First-principles data

a Ga₂Se₃ monolayer in the α-In₂Se₃ structural family (coherent single-domain switching under +4% biaxial strain, lattice vectors fixed) was studied in r2SCAN meta-GGA (remark: not checked against measurements), where its switching barrier equals 8.67 meV per 5-atom cell.
1L α-In₂Se₃ (coherent single-domain switching under -1% biaxial strain, lattice vectors fixed) was studied in r2SCAN+rVV10 (remark: not checked against measurements), where its switching barrier equals 28.04 meV per 5-atom cell.